DFT results

PtCl₂(CO)₂ + In(CH₃)₃ → Pt(CH₃)Cl(CO)₂ + In(CH₃)₂Cl ligand-exchange transition state in the gas phase, singlet pathway by ωB97X-D3(BJ) → bond-breaking Pt···Cl distance 2.45 angstrom, Mayer bond order of the breaking Pt–Cl bond 0.57, bond-breaking In···C distance 2.33 angstrom, Mayer bond order of the breaking In–C bond 0.70, bond-forming Pt···C distance 2.53 angstrom, BO_Mayer(Pt–C) of the forming bond 0.24
transition state for conversion of PtClI(CO)₂ and HI into PtI₂(CO)₂ and HCl by homogeneous vapor-phase protonolysis, singlet pathway by ωB97X-D3(BJ) → bond-breaking Pt···Cl distance 2.52 angstrom, Mayer bond order of the breaking Pt–Cl bond 0.46, bond-breaking H···I distance 1.95 angstrom, Mayer bond order of the breaking H–I bond 0.44, bond-forming Pt···I distance 2.93 angstrom, BO_Mayer(Pt–I) of the forming bond 0.37